Calculated properties

PET-MAD-S 1.6+D3(BJ) (machine-learned potential) predicts that InSiS3 in P-31m, trigonal (biaxially strained by +1% in the (0001) plane, cell otherwise fixed) has an energy relative to the unstrained structure of 2.131 meV atom⁻¹ and an average in-plane stress (tensile positive) of 1.541 GPa.

HSE06+BSE gives MgAl2S4 (magnesium thioaluminate) in P-42m, tetragonal an electron–hole binding energy of the lowest direct excitonic state of 0.380 eV and a n_BSE(589 nm) of 2.238.

r²SCAN gives FrRb2TaO4 in I-42m (+2% biaxial strain in the (001) plane, other dimensions held) a calculated E_gap of 3.79 eV.

GGA-PBEsol gives Zr3Cu2NiGa3 in P-62m, hexagonal a ΔEf of -0.57 eV atom⁻¹.